First-principles data

Task: estimate the r2SCAN meta-GGA result for diffusion of interstitial Be in theta-Al₂O₃ (path: the lowest for long-range travel along one line, charge +2) (remark: a rival form or path lies close; not checked against measurements).
Answer: migration volume ΔV_m = ∂E_m/∂P -0.7 Å³, strain derivative of the migration barrier for biaxial strain in the (001) plane (tensile positive) 126 meV/% and strain derivative of the migration barrier for uniaxial stress along [100] (tensile strain positive) 110 meV/%

Task: estimate the r2SCAN meta-GGA result for the O-S pair (interstitial O and S on Ru's site) in Ru (space group P63/mmc) (96-site supercell) (remark: not checked against measurements; the interaction reaches far, so further shells and periodic images may matter).
Answer: binding energy E_b in the most energetically favorable arrangement identified (positive values indicate attraction) 1.249 eV

Task: estimate the HSE06 hybrid DFT result for an O vacancy near the o-HfO₂(100)/a-SiO₂ interface (1.9 Å into the amorphous SiO2 from interface 1, at a site bonded to 2 Si) (remark: one site in one model; a metastable level; this method missed its lab check).
Answer: position of the +1/0 level above the valence-band top of orthorhombic HfO₂ 0.45 eV, E_CBM(orthorhombic HfO₂) − ε(+1/0) 5.58 eV, thermodynamic transition level ε(+1/0) relative to the valence band maximum of amorphous SiO₂ 0.98 eV and E_c − E(+1/0), amorphous SiO₂ 6.49 eV

Task: estimate the G0W0@ωB97X-D3(BJ)//ωB97X-D3(BJ) result for gaseous MoCl2(NMe2) (name: dichloro(dimethylamido)molybdenum) (remark: not checked against measurements).
Answer: electron binding energy of occupied level 13, numbered downward from the highest with degenerate levels taken together 13.2 eV, electron binding energy of occupied level 14, numbered downward from the highest with degenerate levels taken together 14.2 eV, electron binding energy of occupied level 15, numbered downward from the highest with degenerate levels taken together 14.9 eV, electron binding energy of occupied level 16, numbered downward from the highest with degenerate levels taken together 16.2 eV, electron binding energy of occupied level 17, numbered downward from the highest with degenerate levels taken together 16.5 eV and electron binding energy of occupied level 18, numbered downward from the highest with degenerate levels taken together 16.8 eV